* decomposition of surface-bound RuOF to surface-bound RuO and F on Ru(0001) with 23.6 coadsorbed B atoms per nm², cell cross-section 1.02 nm^2: r²SCAN+rVV10//rev-vdW-DF2 (remark: this method puts whole depositions too far uphill; a pose with a barely broken bond is lower; an adsorbed state may be short-lived; the surface itself rearranges; the layer rearranges into a lower form than its reference; the layer has a lower arrangement that the search missed; the search may have missed a lower arrangement of the layer) reaction energy relative to isolated adsorbed species, without coadsorbate interactions -0.84 eV
* hydroxylated monoclinic HfO<sub>2</sub>(-111) with 2.3 terminal and 2.3 bridging OH/nm², reaction O-H* + O-Hf(NEt2)3* → (O)2Hf(NEt2)2* + HNEt2 (later ligand exchange; following O-H* + Hf(NEt2)4 → O-Hf(NEt2)3* + HNEt2; the grafted Hf is bonded to two O of the surface), periodic surface cell, 1.31 nm²: RPBE//r²SCAN+rVV10 (remark: not checked against measurements) ΔE<sub>rxn</sub> (separated products) -0.57 eV, E<sub>rxn</sub> to the isolated products, best site sampled -1.48 eV, pre-desorption reaction energy (to adsorbed products) -0.17 eV, energy required to desorb the gaseous product -0.40 eV
* clean Si(001)-(2×1) apart from the reaction site, reaction SiHCl* → SiCl* + H* (decomposition of an adsorbed fragment; the group's H moves to a surface Si atom that is two bonds from its site) bridging the two atoms of one dimer (Si and Si), periodic surface cell, 2.36 nm²: r²SCAN+rVV10 (remark: not checked against measurements; the path was followed in a higher electronic state) energy of the products relative to the reactants -0.08 eV
* dissociation of adsorbed Ir(C<sub>2</sub>H<sub>5</sub>)F<sub>5</sub> into adsorbed Ir(C<sub>2</sub>H<sub>4</sub>)F<sub>5</sub> and H on the Al/Ir-terminated IrAl(110) surface: rev-vdW-DF2 (remark: this method puts whole depositions too far uphill) reaction energy relative to isolated adsorbed species, without coadsorbate interactions -0.62 eV